DFT results

DFT-r2SCAN predicts that Na on Al's site in NiAl [Pm-3m] (rich limits set by the pure elements or spontaneous vacancies, ignoring other compounds) (remark: not checked against measurements) has a solution energy of Na under Ni-rich conditions, relative to bulk Na of 1.72 eV and a solution energy of Na under Al-rich conditions, relative to bulk Na of 2.78 eV. DFT-r2SCAN predicts that B trapped at a vacancy of Ti in TiAl3 [I4/mmm] (B next to 5 Al and 3 Ti, host Al displaced off the lattice sites, including the vacancy's formation, B taken from α-rhombohedral B, removed Ti referred to the pure element) (remark: not checked against measurements; a site further from the vacancy may bind it more) has a dissolution energy neglecting zero-point vibrations of 3.57 eV. r2SCAN on r2SCAN+rVV10 geometries predicts that one CO2 molecule in organosilicate glass (SiCOH) with CH3/Si = 2/3 (Si27C18O45H54 model) (at one cell's lowest site, centred 2.52 Å from the nearest atom of the undisturbed glass, closest contact O to H 2.55 Å) (remark: not checked against measurements; the glass is a bond-switching model) has an incorporation energy relative to the isolated gas species (negative if bound) of -0.08 eV. RPBE on r2SCAN geometries predicts that B_i in amorphous Ta4N5 (relaxed from the largest voids, mean over sites) (remark: not checked against measurements; a learned potential made the glass; the glass settled further at some sites) has an E_sol vs. bulk B of 0.40 eV. RPBE on rescaled r2SCAN geometries predicts that interstitial F in Al3Sc [Pm-3m] (most stable site, F taken from F2 gas) (remark: not checked against measurements) has a dissolution energy neglecting zero-point vibrations of -1.61 eV and a solution energy E_sol with r²SCAN ZPE of -1.59 eV. r2SCAN on r2SCAN+rVV10 geometries predicts that one Cl2 molecule in hydrogenated amorphous carbon (a-C:H) with 36% H (modelled as C96H54) (at one cell's lowest site, centred 1.62 Å from the nearest atom of the undisturbed glass, closest contact Cl to H 2.01 Å) (remark: not checked against measurements; the glass is a bond-switching model; for the intact gas, which may also react with the glass) has an incorporation energy relative to the isolated gas species (negative if bound) of 2.14 eV. RPBE on r2SCAN geometries predicts that Ag_i in amorphous Ti42C17N41 (relaxed from the largest voids, mean over sites) (remark: not checked against measurements; a learned potential made the glass; the glass settled further at some sites) has an E_sol vs. bulk Ag of 1.67 eV. PBEsol on rescaled r2SCAN geometries predicts that H bound to a monovacancy in Cu [#225] (H next to 5 Cu, including the vacancy's formation, H taken from H2 gas) (remark: not checked against measurements) has a dissolution energy neglecting zero-point vibrations of 1.26 eV and a solution energy E_sol with r²SCAN ZPE of 1.27 eV. DFT-r2SCAN gives an extra Si atom in amorphous Ti42Si8N50 (relaxed from the largest voids, mean over sites) (remark: not checked against measurements; a learned potential made the glass; the glass settled further at some sites) an E_sol vs. bulk Si of 0.44 eV. PBE0-D3(BJ) on r2SCAN+rVV10 geometries gives one triplet O2 molecule in amorphous phase of Si4O5N2 (at one cell's lowest site, centred 2.77 Å from the nearest atom of the undisturbed glass, closest contact O to O 2.81 Å) (remark: not checked against measurements; a learned potential made the glass; the search can miss sites where the gas takes an electron or reacts) an incorporation energy relative to the isolated gas species (negative if bound) of -0.08 eV. DFT-r2SCAN gives an O interstitial (O_{i}) in HfN [#225] (most stable site, O next to 4 Hf and 4 N, O taken from H2O with release of H2) (remark: not checked against measurements) a dissolution energy neglecting zero-point vibrations of 1.67 eV and a heat of solution with zero-point correction of 1.50 eV. r2SCAN+rVV10 predicts that one Xe atom in low-density non-crystalline SiO2 (at one cell's lowest site, centred 3.75 Å from the nearest atom of the undisturbed glass, closest contact Xe to O 3.76 Å) (remark: not checked against measurements; the glass is a bond-switching model) has an incorporation energy relative to the isolated gas species (negative if bound) of -0.32 eV and a change in zero-point energy on dissolution of 0.00 eV. DFT-r2SCAN gives an interstitial La solute atom in organically modified silicate glass (SiCOH) with two methyl groups to every three Si (charge +2, Fermi level at mid-gap, mean over cells' lowest sites) (remark: not checked against measurements; the glass is a bond-switching model) an E_sol vs. bulk La of 0.47 eV and a solution energy with a gas-phase La atom as reference of -3.46 eV. RPBE on r2SCAN geometries predicts that an extra Rh atom in amorphous Ru46W28N26 (relaxed from the largest voids, mean over sites) (remark: not checked against measurements; a learned potential made the glass; the glass settled further at some sites) has an E_sol vs. bulk Rh of 0.61 eV. r2SCAN+rVV10 on rescaled r2SCAN geometries gives a F interstitial (F_{i}) in WN [#221] (most stable site, F takes a site of N and pushes that atom out, F next to 4 W and 1 N, host N displaced off the lattice sites, F taken from HF with release of H2) (remark: not checked against measurements; the lowest interstitial has a host atom off its site, which may take a high barrier to reach; in the undisturbed crystal it would dissolve less, bind to vacancies much more strongly and perhaps move faster) a dissolution energy neglecting zero-point vibrations of 1.56 eV and a solution energy E_sol with r²SCAN ZPE of 1.51 eV. RPBE on r2SCAN geometries predicts that Fe on Ru's site in RuAl [Pm-3m] (rich limits set by the pure elements or spontaneous vacancies, ignoring other compounds) (remark: not checked against measurements) has a solution energy of Fe under Ru-rich conditions, relative to bulk Fe of 0.50 eV and a solution energy of Fe under Al-rich conditions, relative to bulk Fe of -0.77 eV. RPBE on rescaled r2SCAN geometries predicts that a B interstitial (B_{i}) in TiC [#225] (most stable site, B next to 4 C and 4 Ti, B taken from α-rhombohedral B) (remark: not checked against measurements) has a dissolution energy neglecting zero-point vibrations of 1.75 eV. r2SCAN+rVV10 predicts that one H2O molecule in amorphous HfO2 (at one cell's lowest site, centred 2.08 Å from the nearest atom of the undisturbed glass, closest contact H to O 1.43 Å) (remark: not checked against measurements; a learned potential made the glass; bonds of the glass change; for the intact gas, which may also react with the glass) has an incorporation energy relative to the isolated gas species (negative if bound) of -0.90 eV and a change in zero-point energy on dissolution of 0.10 eV. PBEsol on r2SCAN geometries predicts that a Li atom occupying a Si lattice site (LiSi) in NiSi [#62] (rich limits set by the pure elements or spontaneous vacancies, ignoring other compounds) (remark: not checked against measurements) has a solution energy of Li under Ni-rich conditions, relative to bulk Li of -0.44 eV and a solution energy of Li under Si-rich conditions, relative to bulk Li of 0.74 eV. DFT-r2SCAN gives an extra Ni atom in hydrogenated amorphous silicon carbonitride (SiCN:H) with 39% H (charge +2, Fermi level at mid-gap, mean over cells' lowest sites) (remark: not checked against measurements; the glass is a bond-switching model; the glass settled further in some cells) an E_sol vs. bulk Ni of 4.11 eV and a solution energy with a gas-phase Ni atom as reference of -0.48 eV. r2SCAN+rVV10 on rescaled r2SCAN geometries gives a C interstitial (C_{i}) in AlNi3 [#221] (most stable site, C next to 6 Ni, C taken from CH4 with release of H2) (remark: not checked against measurements; run without spin, though r2SCAN would give the crystal moments) a dissolution energy neglecting zero-point vibrations of 0.86 eV and a solution energy E_sol with r²SCAN ZPE of 0.32 eV. r2SCAN on r2SCAN+rVV10 geometries gives one CO2 molecule in a-Si:H with 10 at.% H (H12Si108 model) (at one cell's lowest site, centred 2.16 Å from the nearest atom of the undisturbed glass, closest contact C to H 2.29 Å) (remark: not checked against measurements; a learned potential made the glass; for the intact gas, which may also react with the glass) an incorporation energy relative to the isolated gas species (negative if bound) of 0.20 eV. optB86b-vdW on r2SCAN geometries gives a W interstitial (W_{i}) in MoSi2 [#139] (remark: not checked against measurements; may not be converged with the cell's size; it pushes an atom of Mo off its site) an impurity formation energy of W with μ_W = E_bulk(W) of 7.52 eV. DFT-r2SCAN gives a-SiOₓ with x = 1.5 and one extra Al atom (charge +2, Fermi level at mid-gap, mean over cells' lowest sites) (remark: not checked against measurements; the glass is a bond-switching model; charge or spin leaves the guest in some cells) an E_sol vs. bulk Al of 3.70 eV and a solution energy with a gas-phase Al atom as reference of 0.11 eV. RPBE on rescaled r2SCAN geometries gives interstitial F in Ag [Fm-3m] (most stable site, F next to 6 Ag, F taken from HF with release of H2) (remark: not checked against measurements) a dissolution energy neglecting zero-point vibrations of 1.85 eV and a solution energy E_sol with r²SCAN ZPE of 1.79 eV. PBEsol on r2SCAN geometries predicts that an extra Ni atom in amorphous Al2O3 (charge -1, Fermi level at mid-gap, mean over cells' lowest sites) (remark: not checked against measurements; a learned potential made the glass; this method may prefer other sites) has an E_sol vs. bulk Ni of 4.34 eV and a solution energy with a gas-phase Ni atom as reference of -1.12 eV. rev-vdW-DF2 on r2SCAN+rVV10 geometries predicts that one CH4 molecule in borophosphosilicate glass with three B and two P to 14 Si (modelled as Si28B6P4O75) (at one cell's lowest site, centred 3.03 Å from the nearest atom of the undisturbed glass, closest contact H to O 2.47 Å) (remark: not checked against measurements; the glass is a bond-switching model) has an incorporation energy relative to the isolated gas species (negative if bound) of -0.25 eV. DFT-r2SCAN predicts that Al_i in amorphous La2Si2O7 (charge +3, Fermi level at mid-gap, mean over cells' lowest sites) (remark: not checked against measurements; a learned potential made the glass) has an E_sol vs. bulk Al of -3.14 eV and a solution energy with a gas-phase Al atom as reference of -6.73 eV. r2SCAN+rVV10 on rescaled r2SCAN geometries predicts that one B atom captured by the Ni monovacancy in Ni3Si [#221] (B next to 8 Ni and 4 Si, including the vacancy's formation, B taken from α-rhombohedral B, removed Ni referred to the pure element) (remark: not checked against measurements) has a dissolution energy neglecting zero-point vibrations of 1.03 eV. RPBE on rescaled r2SCAN geometries predicts that C bound to a monovacancy in Rh [#225] (C next to 5 Rh, including the vacancy's formation, C taken from diamond) (remark: not checked against measurements) has a dissolution energy neglecting zero-point vibrations of 2.07 eV. DFT-r2SCAN gives Co on N's site in Ti2N [P42/mnm] (remark: not checked against measurements) a heat of solution of cobalt (references: bulk Co, N2) of 6.31 eV. DFT-r2SCAN gives Cl trapped at a vacancy in Mo [Im-3m] (Cl next to 9 Mo, including the vacancy's formation, Cl taken from Cl2 gas) (remark: not checked against measurements) a dissolution energy neglecting zero-point vibrations of 3.18 eV and a heat of solution with zero-point correction of 3.20 eV.